First-principles data

HSE06 run on Pd4Au3 in Immm, (010) surface, 9.9 Å film finished: calculated band gap = 0.00 eV
PBEsol run on AuRh2Sc5 in Fmmm, point defect Sc_Rh^×, pure-element reservoirs, 32-atom supercell finished: defect formation energy = 3.32 eV